Within PBEsol, a (11-20) film of SrAu2Ga2Sn (about 9 Å thick, with Ag for the outermost Au) (remark: doubtful) is found to have a density of states within about 0.2 eV of the Fermi energy of 0.371 states/eV per atom.
hexagonal hafnium molybdenum arsenide HfMoAs (P-62m) was studied in r²SCAN+SOC, where its density of states within about 0.2 eV of the Fermi energy equals 0.345 states/eV per atom.
The (100) surface of Ag2 Si2 Tb1 (I4/mmm, tetragonal) (4.1 Å film) was studied in PBEsol+SOC, where its density of states within about 0.2 eV of the Fermi energy equals 1.857 states/eV per atom, its largest local magnetic moment (spin contribution) equals 5.607 μ_B and its magnitude of the largest atomic orbital magnetic moment equals 1.736 μ_B.
The (11-20) facet of rhombohedral BaSrZnAl intermetallic (R3m) (8.9 Å thick) was studied in r2SCAN, where its density of states within about 0.2 eV of the Fermi energy equals 1.097 states/eV per atom.
Within TASK, trigonal strontium lanthanum zinc silicide SrLaZn<sub>2</sub>Si<sub>2</sub>(11-20) (P-3m1) (4.2 Å thick) is found to have a density of states within about 0.2 eV of the Fermi energy of 0.771 states/eV per atom.
Within HSE06, the (110) surface of IrRhAl2 (Fm-3m) (10.5 Å film) is found to have a density of states within about 0.2 eV of the Fermi energy of 0.297 states/eV per atom.
The (010) facet of orthorhombic Zr<sub>2</sub>ZnAl intermetallic (Amm2) (6.7 Å thick) was studied in r2SCAN, where its density of states within about 0.2 eV of the Fermi energy equals 0.862 states/eV per atom.
The (110) facet of tetragonal AgCu<sub>2</sub> intermetallic (I4/mmm) (7.7 Å thick) was studied in HSE06, where its density of states within about 0.2 eV of the Fermi energy equals 0.260 states/eV per atom.
Within LDA, hexagonal VNi<sub>3</sub> intermetallic (P6<sub>3</sub>/mmc) is found to have a density of states within about 0.2 eV of the Fermi energy of 0.887 states/eV per atom.
A thin (10-10)-oriented layer of MoPd<sub>5</sub> intermetallic (~8 Å slab cut parallel to {11-20} of the hexagonal parent structure, with Ni occupying the outermost Pd sites) was studied in r2SCAN, where its density of states within about 0.2 eV of the Fermi energy equals 0.996 states/eV per atom, its spin polarisation in the vicinity of the Fermi level equals -12.81 % and its largest local magnetic moment (spin contribution) equals 0.847 μ_B.
tetragonal AgSO<sub>4</sub>(100) (I-4) (5.9 Å thick) was studied in HSEsol, where its density of states within about 0.2 eV of the Fermi energy equals 0.414 states/eV per atom.
NpSb (Fm-3m) was studied in MS-PBEl, where its density of states within about 0.2 eV of the Fermi energy equals 1.840 states/eV per atom, its ⟨v<sub>F</sub>⟩ equals 0.928 10⁵ m/s, its spin polarisation in the vicinity of the Fermi level equals 91.82 % and its largest local magnetic moment (spin contribution) equals 3.747 μ_B. In experiments on it, the ordered moment is 2.5 μB (NaCl type, for Np).
Within PBEsol, the (10-11) facet of rhombohedral Ta<sub>7</sub>Rh<sub>6</sub> intermetallic (R-3m) (13.3 Å thick) is found to have a density of states within about 0.2 eV of the Fermi energy of 1.057 states/eV per atom.
Within PBEsol, the (100) surface of GdPdSb2 (P4/nmm) (8.8 Å film) is found to have a density of states within about 0.2 eV of the Fermi energy of 0.826 states/eV per atom, a spin polarisation in the vicinity of the Fermi level of -17.61 % and a largest local magnetic moment (spin contribution) of 6.946 μ_B.
monoclinic V<sub>4</sub>W<sub>5</sub> intermetallic (C2/m) was studied in r²SCAN+rVV10, where its density of states within about 0.2 eV of the Fermi energy equals 0.689 states/eV per atom.
tetragonal gold silver germanide Au<sub>5</sub>Ag<sub>4</sub>Ge(101) (P4/mmm) (5.7 Å thick) was studied in HSE06, where its density of states within about 0.2 eV of the Fermi energy equals 0.199 states/eV per atom.